Simulation summary

- ScCsCl₄ in P4₂/nmc, tetragonal, -1% biaxial strain in the (001) plane: PET-MAD-S 1.6 (machine-learned potential) energy relative to the unstrained structure 0.476 meV atom⁻¹, direction-averaged in-plane stress σip (positive for tension) -0.205 GPa
- Ti₆CN₅ in C2/m, monoclinic, +1.5% biaxial strain in the (100) plane: GFN1-xTB (tight binding) energy relative to the unstrained structure 5.552 meV atom⁻¹, direction-averaged in-plane stress σip (positive for tension) 5.909 GPa
- Au3Ag2In2Sn2 in Imm2, -0.75% biaxial strain in the (100) plane: SevenNet-0 (machine-learned potential) energy relative to the unstrained structure 0.248 meV atom⁻¹, direction-averaged in-plane stress σip (positive for tension) -0.231 GPa
- InGaAl2O6 in R3, +1.5% biaxial strain in the (0001) plane, other dimensions held: SevenNet-0 (machine-learned potential) energy relative to the unstrained structure 6.786 meV atom⁻¹, direction-averaged in-plane stress σip (positive for tension) 6.906 GPa
- MgLi₇ in P6̄m2, hexagonal, +2.4% biaxial strain in the (0001) plane: DFT-PBEsol (remark: doubtful: the k-mesh, or the interpolation on it, may be too coarse) energy relative to the unstrained structure 2.763 meV atom⁻¹, direction-averaged in-plane stress σip (positive for tension) 0.753 GPa
- Zr₂TiHfO₈ in I4̄2m, tetragonal, +1.5% biaxial strain in the (110) plane, other dimensions held: DFT-PBE energy relative to the unstrained structure 5.018 meV atom⁻¹, direction-averaged in-plane stress σip (positive for tension) 5.073 GPa
- Al₃GaO₆ in R3, rhombohedral, +2.25% shear strain between [1-100] and [11-20]: DFT-HSE06 (remark: doubtful: it includes the strain energy of another functional's geometry) energy relative to the unstrained structure 2.035 meV atom⁻¹
- tetragonal Mn₂Sb, -2.4% biaxial strain in the (001) plane, other dimensions held: SevenNet-l3i5 (machine-learned potential) energy relative to the unstrained structure 11.58 meV atom⁻¹, direction-averaged in-plane stress σip (positive for tension) -4.874 GPa
- hexagonal CdTe in P6₃mc, hexagonal, +1.5% uniaxial strain along [1-100], other dimensions held: Stillinger-Weber (force field) energy relative to the unstrained structure 1.178 meV atom⁻¹, uniaxial stress (+ tensile, − compressive) 0.722 GPa
- CdTeMoO₆ in P4̄2₁m, tetragonal, +2% biaxial strain in the (001) plane: PET-MAD-S 1.6+D3(BJ) (machine-learned potential) energy relative to the unstrained structure 6.130 meV atom⁻¹, direction-averaged in-plane stress σip (positive for tension) 3.442 GPa
- ZnCoCs₆Cl₁₀ in I4̄2m, tetragonal, -1.6% uniaxial strain along [110]: PET-OMat-S (machine-learned potential) energy relative to the unstrained structure 0.391 meV atom⁻¹, uniaxial stress (+ tensile, − compressive) -0.217 GPa
- Ga₅InN₆ in Cm, monoclinic, +3% uniaxial strain along [100]: GFN1-xTB (tight binding) energy relative to the unstrained structure 4.569 meV atom⁻¹, uniaxial stress (+ tensile, − compressive) 3.616 GPa
- wurtzite InP in P63mc, +2% biaxial strain in the (0001) plane: DFT-PBEsol energy relative to the unstrained structure 7.994 meV atom⁻¹, direction-averaged in-plane stress σip (positive for tension) 2.685 GPa
- La5YO9 in Cm, -1.2% biaxial strain in the (010) plane: DFT-PBEsol energy relative to the unstrained structure 2.419 meV atom⁻¹, direction-averaged in-plane stress σip (positive for tension) -1.942 GPa
- marcasite-type FeSe2 in Pnnm, +2% biaxial strain in the (010) plane, other dimensions held: SevenNet-l3i5 (machine-learned potential) energy relative to the unstrained structure 10.75 meV atom⁻¹, direction-averaged in-plane stress σip (positive for tension) 5.021 GPa
- Al₇Cu₄Ni₂Co₂ in P3m1, trigonal, -3.6% biaxial strain in the (0001) plane: EAM (force field) (remark: doubtful: it relaxed to a cell whose proportions differ from the given one's by over 8%) energy relative to the unstrained structure 20.50 meV atom⁻¹, direction-averaged in-plane stress σip (positive for tension) -5.726 GPa
- La2Mn2O3Se2 in I4/mmm, -3% uniaxial strain along [100]: MACE-MPA-0 (machine-learned potential) energy relative to the unstrained structure 6.548 meV atom⁻¹, uniaxial stress (+ tensile, − compressive) -3.854 GPa
- zinc-blende GaN, +2.4% uniaxial strain along [001]: DFT (LDA) energy relative to the unstrained structure 3.621 meV atom⁻¹, uniaxial stress (+ tensile, − compressive) 4.462 GPa
- In2TeS in Fmmm, +1% biaxial strain in the (100) plane: DFT-r2SCAN energy relative to the unstrained structure 0.768 meV atom⁻¹, direction-averaged in-plane stress σip (positive for tension) 0.436 GPa
- 2H-WSSe, -1% biaxial strain in the (0001) plane: r2SCAN+D3(BJ) energy relative to the unstrained structure 3.472 meV atom⁻¹, direction-averaged in-plane stress σip (positive for tension) -2.862 GPa
- SnO in Pmn2₁, orthorhombic, +2.25% shear strain between [001] and [100]: PET-MAD-S 1.6+D3(BJ) (machine-learned potential) energy relative to the unstrained structure 0.745 meV atom⁻¹, shear stress τ 0.584 GPa
- NaPO₃ in R3̄c, rhombohedral, +3% biaxial strain in the (0001) plane: DFT-PBE energy relative to the unstrained structure 4.917 meV atom⁻¹, direction-averaged in-plane stress σip (positive for tension) 1.877 GPa
- TiZrBa₂O₆ in P4/mmm, tetragonal, +2.4% biaxial strain in the (001) plane, other dimensions held: MACE-MPA-0 (machine-learned potential) energy relative to the unstrained structure 17.74 meV atom⁻¹, direction-averaged in-plane stress σip (positive for tension) 7.817 GPa
- Au₂K₃Rb₃O₂ in P4̄m2, tetragonal, +1.2% uniaxial strain along [110]: DFT-PBE energy relative to the unstrained structure 0.292 meV atom⁻¹, uniaxial stress (+ tensile, − compressive) 0.279 GPa
- cubic TiSrO₃, +0.8% biaxial strain in the (001) plane: PET-OMAD-S (machine-learned potential) energy relative to the unstrained structure 1.685 meV atom⁻¹, direction-averaged in-plane stress σip (positive for tension) 2.823 GPa
- Pb2ZrTiO6 in I4mm, -1% uniaxial strain along [100]: DFT-PBE energy relative to the unstrained structure 0.311 meV atom⁻¹, uniaxial stress (+ tensile, − compressive) -0.843 GPa
- BiSbS₃, sheet, -1.5% uniaxial strain in its plane, at right angles to a shortest lattice vector: PET-OMat-S (machine-learned potential) energy relative to the unstrained structure 1.122 meV atom⁻¹, 2D uniaxial stress σ (positive in tension) -0.879 N/m
- Cr₂BiYO₆ in R3, rhombohedral, +3.6% biaxial strain in the (0001) plane, other dimensions held: MACE-MPA-0 (machine-learned potential) energy relative to the unstrained structure 38.88 meV atom⁻¹, direction-averaged in-plane stress σip (positive for tension) 12.35 GPa
- SnSi₅C₆ in R3, rhombohedral, -2.25% uniaxial strain along [1-100]: DFT-PBE energy relative to the unstrained structure 7.769 meV atom⁻¹, uniaxial stress (+ tensile, − compressive) -9.673 GPa
- SrAuAs in P63/mmc, +3% biaxial strain in the (10-10) plane: DFT-PBE energy relative to the unstrained structure 13.39 meV atom⁻¹, direction-averaged in-plane stress σip (positive for tension) 2.719 GPa
- AlGa₇P₈ in P4̄m2, tetragonal, -1.2% biaxial strain in the (001) plane: GFN1-xTB (tight binding) energy relative to the unstrained structure 2.163 meV atom⁻¹, direction-averaged in-plane stress σip (positive for tension) -1.312 GPa
- θ-Al₂O₃, +3% biaxial strain in the (001) plane: PET-OMAD-S+D3(BJ) (machine-learned potential) energy relative to the unstrained structure 19.28 meV atom⁻¹, direction-averaged in-plane stress σip (positive for tension) 10.88 GPa